Calculated properties

| Crystal | Case | Functional | Remark | Result |
|---|---|---|---|---|
| SiH$_2$Cl$_2$(ads) on W(110) | - | optB88-vdW//rev-vdW-DF2 | the same calculation in rev-vdW-DF2 missed its lab check; some starts fell apart, so it may be short-lived | chemisorption or physisorption energy (negative if bound) -2.56 eV; formation energy referenced to gas-phase HCl, SiH$_4$ and H$_2$ -4.21 eV |
| the gas-phase protolysis WCl6 + N2H4 → W(NH2NH)Cl5 + HCl | - | PBE0-D3(BJ)//ωB97X-D3(BJ) | the same calculation in ωB97M-V missed its lab check on transition metals' reaction enthalpies | ΔH$_{rxn}$ at 298 K -49.7 kJ/mol |
| aqueous Ge(OH)2-Ge on an edge of a ten-atom cage cut from germanium and capped with H, as on a (100) face | before any attack on the bond shown by the dash | ωB97M-V/SMD//B3LYP-D4 | - | Wiberg bond index (WBI) for the Ge-Ge bond to the departing group 0.92; IAO net charge q(Ge) of the central atom 0.94 e; IAO atomic charge on the departing Ge atom 0.00 e; E(HOMO) -8.680 eV; LUMO energy (may be a diffuse state) 0.854 eV |
| loss of one H atom from adsorbed CH$_2$CC to the Al/Sc-terminated Al$_3$Sc(111) surface, leaving CHCC* and H* | - | harmonic transition-state theory on r²SCAN+rVV10//rev-vdW-DF2 | the same calculation in rev-vdW-DF2 missed its lab check on barriers | log10(k$_1$/s⁻¹), forward step, T = 200 °C 8.3; log10(k$_1$/s⁻¹), forward step, T = 300 °C 9.0; log10(k$_1$/s⁻¹), forward step, T = 400 °C 9.6; log10(k$_{rev}$/s⁻¹) at 300 °C, per site at unit coverages 5.2 |
| gaseous ScCl | - | PBE0-D3(BJ) | a ground state's spin is unsure | Sc-Cl bond distance, center to ligand 2.251 Å; IAO net atomic charge on the central scandium atom 0.44 e; central-atom Sc charge from Bader charge analysis 0.71 e |
| clean platinum (111) versus OH-terminated amorphous SiO$_2$ (4.1 OH/nm²) | initial uptake of MoCl5 after the inhibitor acetylacetone (enol) (100 Pa; a full layer wherever it stays), precursor at 10 Pa | transition-state theory on r²SCAN+rVV10 (no better than guessing on published processes) | this method missed its lab check on sticking probabilities; first steps on ideal surfaces, not a film's selectivity; one patch of a glass that a learned potential made; the slab has a lower form; this approach missed its lab check on selectivity; uptake on SiO2 may be too low | log10 of the uptake selectivity for Pt(111) over SiO$_2$ (ratio of rates) at 250 °C -1.4; log10 of the uptake selectivity for Pt(111) over SiO$_2$ (ratio of rates) at 400 °C -1.3; log10 of the uptake selectivity for Pt(111) over SiO$_2$ (ratio of rates) at 550 °C -1.2 |
| fcc nickel | ruthenium at a substitutional site | RPBE | - | solute local moment 0.9 μ_B; defect-induced magnetic moment change ΔM 0.4 μ_B |
| gas-phase dissociation LaMe2 → LaMe + CH3 | - | r²SCAN-D4//ωB97X-D3(BJ) | not checked against measurements | bond strength (BDE, 0 K) 2.41 eV |